According to GAM, the (010) surface of SnGeSi in Imma (6.3 Å film, hydrogen-capped) has an ionization potential of 3.98 eV.
At the DFT-PBEsol level, Hf2ScNb5C8 in Cmmm (long dopant–dopant distance) shows an average DOS within approximately ±0.4 eV of the Fermi level of 0.294 states/eV per atom and a defect–defect interaction energy (negative if attractive) of 0.019 eV.
According to DFT-HSE06, Ca substituting for Cd in chalcopyrite CdGeP2 in I-42d (1 in 8) (remark: doubtful: it includes the strain energy of another functional's geometry) has a substitutional energy of -0.99 eV.
At the r2SCAN+SOC level, a neutral nitrogen interstitial (N_i) in La2Zn4InGa3 in P-4m2 (30-atom cell, chemical potentials of the pure elements) (remark: doubtful: it includes the strain energy of another functional's geometry) shows an E_f of 0.30 eV.
According to DFT-PBEsol, a neutral boron interstitial (B_i) in Pt2Cu3 in C2/m (30-atom host supercell) has an average DOS within approximately ±0.4 eV of the Fermi level of 0.542 states/eV per atom.
At the WC level, Co4Pt5Zn (110) in P4/mmm (5.7 Å thin film) (remark: doubtful) shows a degree of spin polarisation around E_F of -67.22 %.
According to mBEEF, neutral antisite germanium on the tin sublattice (Ge_Sn) (next to 3 C and 1 Ge) in Sn2Si6C5Ge3 in Pm (32-atom cell, chemical potentials of the pure elements) (remark: doubtful: it includes the strain energy of another functional's geometry) has an E_f of -0.47 eV.
According to r2SCAN+rVV10, Re substituting for Ag in delafossite AgInO2 in R-3m (1 in 7) has a net spin magnetic moment per cell of 4.074 Bohr magnetons.
According to DFT-HSE06, substitutional arsenic on the phosphorus site (As_P) in CaCo2P2 in P3221 (5.56% As doping) has an a-axis length of 6.299 Å, a cell parameter along the c axis of 6.533 Å, a mean dopant-site bond length (CN = 4) of 2.265 Å and a ΔV_atom/V_atom of 0.729 %.
At the DFT-HSE06 level, CuInSn2 (110) in P4/mmm (6.8 Å thin film) shows a calculated bandgap energy of 0.00 eV.
At the PBEsol+SOC level, Fe6MnCo2 in R-3 shows a magnetization M of 2.13 μB/atom.
According to r2SCAN+SOC, Y substituting for Bi (site 1 of 2) in rhombohedral BaBiO3 in R-3 (1 in 6) has a calculated largest spacing between adjacent energy levels near the Fermi level of 0.666 eV and a calculated E_LUMO − E_HOMO of 0.666 eV.
At the DFT-r2SCAN level, substitutional niobium on the hafnium site (Nb_Hf) in HfTiTe4 in Imma (1 of 4 replaced) shows an a-axis length of 7.947 Å, a lattice parameter b of 7.997 Å, a cell parameter along the c axis of 11.23 Å, a mean dopant-site bond length (CN = 6) of 2.822 Å and a ΔV_atom/V_atom of -1.880 %.
According to DFT-PBEsol, a neutral molybdenum vacancy (V_Mo) (site 1 of 2) in Mo4AlGeC2 in P-6m2 (32-atom cell, chemical potentials of the pure elements) has an E_f of 1.23 eV.
According to DFT-PBEsol, substitutional lead on the magnesium site (Pb_Mg) (site 2 of 3) in SrMg9Y2 in C2/m (1 of 27 replaced) has an average DOS within approximately ±0.4 eV of the Fermi level of 0.803 states/eV per atom.
At the r2SCAN+rVV10 level, HfCo6Si6 (10-11) in P6/mmm (11.0 Å thin film) shows an average DOS within approximately ±0.2 eV of the Fermi level of 0.529 states/eV per atom.
At the DFT-HSE06 level, BaSrPBr in R3m shows an a-axis length of 4.575 Å, a cell parameter along the c axis of 23.04 Å, a mass density of 4.006 g/cm^3, an average nearest-neighbor distance ⟨d_NN⟩ of 3.154 Å and a shortest interatomic distance of 3.045 Å.
According to r2SCAN+rVV10, neutral antisite yttrium on the palladium sublattice (Y_Pd) (site 2 of 5) in Y3VPd12 in P4/mmm (32-atom host supercell) has an average DOS within approximately ±0.4 eV of the Fermi level of 0.416 states/eV per atom, a degree of spin polarisation around E_F of 27.30 %, a net spin magnetic moment per cell of 4.268 Bohr magnetons and a largest atomic spin magnetic moment of 2.124 Bohr magnetons.
At the HSE12s+SOC level, BaCaZnP2 (100) in Cmc21 (6.3 Å thin film) shows a calculated bandgap energy of 1.19 eV.
At the revPBE0 level, Sn3SiO8 in P-4m2 (remark: doubtful: it includes the strain energy of another functional's geometry) shows an excess enthalpy over a mechanical mixture of Fd-3m SiO2 and Fd-3m SnO2 of 25.36 meV atom⁻¹.
At the DFT-HSE06 level, a thin (110)-oriented layer of Mg4In3Ga2 (thickness: approx. 8 Å, indexing: ordered cell) (remark: doubtful: this k-mesh is coarse for a metal) shows a work function φ of 4.08 eV.
According to DFT-HSE06, the (110) surface of Rh8Co in I4/mmm (11.3 Å film) (remark: not the ground state) has a calculated bandgap energy of 0.00 eV.
According to HISS, the (100) surface of TiPt5 in Cmmm (9.7 Å film) has an average DOS within approximately ±0.2 eV of the Fermi level of 0.513 states/eV per atom.
According to DFT-r2SCAN, a neutral molybdenum vacancy (V_Mo) (site 1 of 4) in WMo7 in P4/mmm (32-atom host supercell) (remark: doubtful) has an average DOS within approximately ±0.4 eV of the Fermi level of 0.564 states/eV per atom.
At the r2SCAN+rVV10 level, substitutional arsenic on the germanium site (As_Ge) (site 1 of 2) in Mn3Fe3Ge2 in P-6m2 (1 of 6 replaced) (remark: doubtful) shows a net spin magnetic moment per cell of 54.93 Bohr magnetons.
According to rev-vdW-DF2, TiTe3 in P21/m has an average DOS within approximately ±0.4 eV of the Fermi level of 0.410 states/eV per atom.
According to DFT-PBEsol, SrAsP2 in Cm has an average DOS within approximately ±0.4 eV of the Fermi level of 0.101 states/eV per atom and an excess enthalpy over a mechanical mixture of C2/m SrP3 and C2/m SrAs3 of 18.82 meV atom⁻¹.
At the rSCAN level, MgHgO2 (001) in C2/c (10.7 Å thin film) (remark: doubtful: it includes the strain energy of another functional's geometry) shows a specific surface energy of 0.40 J/m².
At the DFT-r2SCAN level, Sc6Ru5Co in Immm shows a volume per atom of 16.1 Å3/atom.
According to DFT-r2SCAN, the (110) surface of Y5IrZn4 in P4/mmm (7.4 Å film) has an average DOS within approximately ±0.2 eV of the Fermi level of 0.801 states/eV per atom.
At the DFT-HSE06 level, substitutional nitrogen on the sulfur site (N_S) (site 2 of 3) in a sheet of Sn5S6Se4 (1 of 12 replaced) (remark: doubtful) shows an electron affinity χ of 5.14 eV.
At the DFT-r2SCAN level, a neutral selenium vacancy (V_Se) (4-fold site) in In2Se5 in I4/m (28-atom host supercell) shows an avg. 1NN radial relaxation around the defect (+ outward, − inward) of -0.032 Å and a largest displacement magnitude among host-lattice atoms of 0.059 Å.